With DFT-r2SCAN, we obtain for Ru₅Cr (No. 65) (remark: without LO-TO splitting) a highest-frequency Γ mode without LO–TO splitting of 242 cm⁻¹.
With DFT-PBEsol, we obtain for AlNaRbCsH₆ (No. 216) (ε_biax = -1% in the (001) plane) (remark: without LO-TO splitting) a highest-frequency Γ mode without LO–TO splitting of 1454 cm⁻¹.